Simulation summary

crystal, symmetry, case, method, remark, net magnetization [μB per atom]
TaNb3Co8, R3m, -2% biaxial strain in the (0001) plane, PBE, doubtful, 0.04
Fe2Co3Pt3, Fmmm, -, PBE, -, 1.49
O3-NaCrO2, R-3m, on the lattice of NaNiO2, r2SCAN, -, 0.75
orthorhombic niobium tungsten vanadium oxide Nb2WVO8, Cmm2, -, r2SCAN, not the ground state, 0.23
SnCoZr2Ge3, Cmcm, -, PBE, -, 0.00
L12 TiCo3, Pm-3m, -, PBEsol, -, 0.59
trigonal vanadium tin sulfide VSnS4, P3m1, -1.5% biaxial strain in the (0001) plane, PBEsol, -, 0.17
cubic intermetallic MnZn4, Im-3m, +2% uniaxial strain along [001], PBEsol, not the ground state; doubtful, 0.00
orthorhombic Cd2MnSeTe2, Imm2, -, HSE06, -, 0.83
tetragonal intermetallic FeCo3PdNi3, P-4m2, +2.4% uniaxial strain along [001], PW91, -, 1.21
tetragonal indium manganese tin telluride In2MnSnTe4, I-42m, -, PBEsol, -, 0.00
hexagonal tungsten cobalt germanide WCoGe, P-62m, -, LDA, -, 0.18
tetragonal calcium palladium cobalt arsenide CaPdCoAs2, I-4m2, -, PBE, -, 0.00
orthorhombic intermetallic Fe2Pt3MnNi2, Pmm2, -, PBE, not the ground state, 1.48
VPtS4, P-3m1, -, PBEsol, -, 0.18
tetragonal Mn2ReCSn, P4/mmm, +1% biaxial strain in the (001) plane, PBE, -, 0.53